## GdAg2FeO4 (P-3m1)
r2SCAN+U shifted to the HSE06 gap results
theoretical blueshift of the absorption onset from the bandgap: 0.03 eV
optical absorption edge at 10 μm⁻¹ (direct transitions only): 3.26 eV
linear absorption coefficient (direct transitions, 589 nm): 0.00 per μm
ideal solar cell efficiency for a 0.5 μm thick absorber with direct absorption only: 13.9 %

## NbVW (Imma, No. 74)
DFT (r2SCAN) results
σ_abs/V for a small spherical nanoparticle in water at λ = 400–700 nm: 8.9 μm²/μm³
σ_abs/V for a small spherical nanoparticle in water at λ = 700–1350 nm: 2.8 μm²/μm³

## Mg4AuBi (Pmc21, No. 26)
hybrid DFT (HSE06) results
theoretical bandgap: 0.00 eV

## Ba3PbBr8 (I4/mmm, No. 139)
hybrid DFT (HSE06) results
theoretical smallest valence-to-conduction band separation at the same k-point: 4.68 eV
theoretical band-gap energy (incl. SOC): 3.87 eV
theoretical direct gap Eg,dir with spin-orbit coupling included: 3.87 eV

## Na2GeAs2 (Ibam)
r2SCAN+rVV10 results
electron effective mass: 0.62 mₑ

## Ca2SnS4 (Pnma, No. 62)
r2SCAN+rVV10 results
hydrostatic pressure coefficient of the energy gap: -4.8 meV/GPa
theoretical ∂Eg/∂(ln V): 0.21 eV
theoretical rate of change of the minimum vertical gap with the natural logarithm of volume: 0.14 eV
bulk modulus B: 43.5 GPa

## K3Cr(CO3)(PO4) (P21/m, No. 11)
r2SCAN+U results
local magnetic moment on Cr: 3.11 μ_B

## Ba3Sb2O8 (R-3m, No. 166)
DFT (r2SCAN) results
average Bader volume of Ba: 23.8 Å³
average Bader volume of Sb: 12.5 Å³
average Bader volume of O: 16.5 Å³

## NaSr2AlP3 (C2/m, No. 12)
DFT (r2SCAN) results
mean Bader effective charge QB of Na: 0.82 e
mean Bader effective charge QB of Sr: 1.44 e
mean Bader effective charge QB of Al: 2.11 e
mean Bader effective charge QB of P: -1.93 e

## Na2CeCu2Te4 (C2/m, No. 12)
r2SCAN+rVV10 results
DOS at EF with SOC: 0.48 per eV per atom

## GeSi3 (P-4m2, No. 115)
r2SCAN + SOC results
spin-orbit splitting energy Δ0 of the valence band: 0.11 eV
hole-band spin splitting: 0.00 meV
energy separation of the spin-split conduction bands: 0.00 meV

## AgPb2PaS5 (Cmc21)
r2SCAN+rVV10 results
mean Bader effective charge QB of Ag: 0.38 e
mean Bader effective charge QB of Pb: 1.10 e
mean Bader effective charge QB of Pa: 2.30 e
mean Bader effective charge QB of S: -0.98 e

## SrVSbO6 (P-31c)
DFT (r2SCAN) results
energy above the convex hull: 82 meV per atom
cohesive energy of the solid: 5.26 eV/atom
density: 4.80 g/cm³
formation enthalpy with spin-orbit coupling: -2.365 eV/atom

## Hf3Zn11 (Immm, No. 71)
DFT (r2SCAN) results
σ_abs/V for a small spherical nanoparticle in water at λ = 400–700 nm: 16 μm²/μm³
σ_abs/V for a small spherical nanoparticle in water at λ = 700–1350 nm: 5.7 μm²/μm³

## RbPO3 (P21/c, No. 14)
r2SCAN shifted to the HSE06 gap results
b-axis refractive index at 589 nm: 1.54
refractive index n at 54° from [100] (λ = 589 nm): 1.54
n(589 nm) at 31° from c: 1.56

## LaMgAg4Zn2 (R-3m, No. 166)
DFT (r2SCAN) results
plasma frequency: 5.35 eV
root-mean-square Fermi velocity: 6.08 ×10⁵ m/s
figure of merit ρ0λ: 11.9 ×10⁻¹⁶ Ω m²
ħω_p,min: 3.95 eV
maximum plasma frequency: 5.93 eV
resistivity × MFP along the best axis: 10.0 ×10⁻¹⁶ Ω m²